Calculated properties

HSE06 hybrid DFT predicts that Sr5Bi2O2 [Ima2] has a net magnetic moment μ of 0.00 μ_B/atom.

r2SCAN meta-GGA gives NPbSc₂ [P6₃/mmc] a net magnetic moment μ of 0.00 μ_B/atom.

r2SCAN+rVV10 gives Cu₂Se₈Tl₂Zr₃ [C2/m] a G-modulus of 23 GPa and a Young's modulus E of 58 GPa.

HSE06+D3 predicts that Cs₂GeI₄ [I4/mmm] has a net magnetic moment μ of 0.00 μ_B/atom.

r2SCAN+rVV10 predicts that Na5TlF8 [Immm] has a ρ of 3.85 g/cm³, an energy relative to competing phases of 71 meV/atom and an E_coh of 3.75 eV atom⁻¹.

r2SCAN meta-GGA predicts that CuBe8Al7Si8N24 [P1] has a maximum local magnetic moment of 0.73 Bohr magnetons, a magnetization of 0.00 T and a FM stabilisation energy against the most favourable competing order of -1 meV per magnetic atom.

RPBE predicts that the Ba₄Ga₃Si (0 0 1) surface [Pmm2] (remark: on the second side of (001), N next to Ba, H to Ba and Ga) has an activation barrier E_a for dissociating gaseous NH₃ on the surface, calculated with the RPBE functional of 0.57 eV, a dissociation barrier of adsorbed NH₃ (RPBE) of 0.96 eV, a RPBE transition-state energy for NH₃ dissociation of 0.565 eV and a RPBE dissociative adsorption energy of NH₃ (adjacent fragments) of -0.79 eV.

r2SCAN meta-GGA gives a neutral Nb vacancy in Nb12WO33 [C2] (Nb-rich) a defect formation enthalpy ΔH_f of 13.29 eV.

HSE06 hybrid DFT predicts that O₉Si₄Sr [P321] has a computed band-gap energy of 6.63 eV.

r2SCAN+rVV10 gives AsBaCdF [P4/nmm] a G-modulus of 29 GPa and a Young's modulus E of 74 GPa.

the study of a defect (r2SCAN, against HSE06's band edges) gives interstitial O in inverse spinel Zn2SnO4 [Imma] a defect formation energy at mid-gap under the most favorable growth conditions of 3.16 eV and an interstitial formation energy at mid-gap (elemental reference) of 2.06 eV.

HSE06 hybrid DFT gives AgAlSe₄Sn [I4̄] a computed band-gap energy of 2.10 eV. When AgAlSe4Sn (tetragonal) is measured, the band gap is 1.85 eV.